Calculated properties

4H-SiC (P63mc), Ca_i center, in the lowest form on its migration path / DFT-r2SCAN (remark: a rival form or path lies close; not checked against measurements) / lowest of the three principal elastic dipole components, charge +2, Fermi level pinned to the VBM (positive = lattice dilation): 19.1 eV / elastic dipole tensor, middle principal component, q = +2, EF at VBM, positive if the defect expands the lattice: 32.9 eV / largest principal elastic dipole component, q = +2, Fermi level referenced to and set at the VBM (positive sign for lattice dilation): 32.9 eV
β-Ga2O3, N_O–Ti_Ga pair, in its lowest form at each charge / DFT-r2SCAN (remark: the pair may not be bound; not checked against measurements) / lowest of the three principal elastic dipole components, charge +2, Fermi level pinned to the VBM (positive = lattice dilation): -4.0 eV / elastic dipole tensor, middle principal component, q = +2, EF at VBM, positive if the defect expands the lattice: 7.7 eV / largest principal elastic dipole component, q = +2, Fermi level referenced to and set at the VBM (positive sign for lattice dilation): 10.5 eV
c-Si, C_Si–In_Si pair, in its lowest form at each charge / DD-r²SCAN / minimum principal component of the elastic dipole tensor for q = 0 (positive = expansive): -13.2 eV / intermediate eigenvalue of the elastic dipole tensor in charge state 0 (positive for lattice expansion): -6.4 eV / largest principal value of the elastic dipole tensor in charge state 0 (positive for lattice expansion): -3.0 eV
zinc-blende InP, V_In–V_P pair, in its lowest form at each charge / DFT-r2SCAN / minimum principal component of the elastic dipole tensor for q = 0 (positive = expansive): -3.1 eV / intermediate eigenvalue of the elastic dipole tensor in charge state 0 (positive for lattice expansion): -0.1 eV / largest principal value of the elastic dipole tensor in charge state 0 (positive for lattice expansion): -0.1 eV
wurtzite AlN (P63mc), S_i center, in the lowest form on its migration path / DFT-PBEsol (remark: not checked against measurements) / minimum principal component of the elastic dipole tensor for q = 0 (positive = expansive): 19.9 eV / intermediate eigenvalue of the elastic dipole tensor in charge state 0 (positive for lattice expansion): 20.3 eV / largest principal value of the elastic dipole tensor in charge state 0 (positive for lattice expansion): 29.4 eV
monoclinic HfO2, C_O–Cu_i pair, in its lowest form at each charge / DFT-HSE06 (remark: the supercell may bias an open shell's anisotropy; not checked against measurements) / minimum principal component of the elastic dipole tensor for q = 0 (positive = expansive): 9.7 eV / intermediate eigenvalue of the elastic dipole tensor in charge state 0 (positive for lattice expansion): 11.9 eV / largest principal value of the elastic dipole tensor in charge state 0 (positive for lattice expansion): 20.5 eV
beta-Si3N4, As_N–V_N pair, in the lowest form on its migration path / DFT-r2SCAN (remark: not checked against measurements) / lowest of the three principal elastic dipole components, charge +1, Fermi level pinned to the VBM (positive = lattice dilation): 1.1 eV / elastic dipole tensor, middle principal component, q = +1, EF at VBM, positive if the defect expands the lattice: 20.0 eV / largest principal elastic dipole component, q = +1, Fermi level referenced to and set at the VBM (positive sign for lattice dilation): 33.0 eV
ZnGaInO4 (P2/m), W_In–V_In pair, with its cations ordered, in its lowest form at each charge / DD-r²SCAN (remark: not checked against measurements) / minimum principal component of the elastic dipole tensor for q = 0 (positive = expansive): -7.6 eV / intermediate eigenvalue of the elastic dipole tensor in charge state 0 (positive for lattice expansion): -4.4 eV / largest principal value of the elastic dipole tensor in charge state 0 (positive for lattice expansion): 6.6 eV
HfZrO4 (Pc), Ta on Hf's site, an ordered alloy, in its lowest form at each charge / DFT-HSE06 (remark: the supercell may bias an open shell's anisotropy; not checked against measurements) / lowest of the three principal elastic dipole components, charge -1, Fermi level pinned to the VBM (positive = lattice dilation): -1.8 eV / elastic dipole tensor, middle principal component, q = -1, EF at VBM, positive if the defect expands the lattice: 2.3 eV / largest principal elastic dipole component, q = -1, Fermi level referenced to and set at the VBM (positive sign for lattice dilation): 4.1 eV
zinc-blende GaAs (F-43m), O_i center, in the lowest form on its migration path / DFT-r2SCAN (remark: this method missed its lab check) / minimum principal component of the elastic dipole tensor for q = 0 (positive = expansive): 2.4 eV / intermediate eigenvalue of the elastic dipole tensor in charge state 0 (positive for lattice expansion): 2.7 eV / largest principal value of the elastic dipole tensor in charge state 0 (positive for lattice expansion): 12.9 eV
alpha-quartz SiO2, V_O–H_i pair, in its lowest form at each charge / DD-r²SCAN (remark: not checked against measurements) / lowest of the three principal elastic dipole components, charge -1, Fermi level pinned to the VBM (positive = lattice dilation): -3.7 eV / elastic dipole tensor, middle principal component, q = -1, EF at VBM, positive if the defect expands the lattice: -2.5 eV / largest principal elastic dipole component, q = -1, Fermi level referenced to and set at the VBM (positive sign for lattice dilation): 4.2 eV
wurtzite GaN (P63mc), interstitial N, in its lowest form at each charge / DFT-HSE06 (remark: not checked against measurements) / lowest of the three principal elastic dipole components, charge +1, Fermi level pinned to the VBM (positive = lattice dilation): 12.6 eV / elastic dipole tensor, middle principal component, q = +1, EF at VBM, positive if the defect expands the lattice: 13.9 eV / largest principal elastic dipole component, q = +1, Fermi level referenced to and set at the VBM (positive sign for lattice dilation): 22.0 eV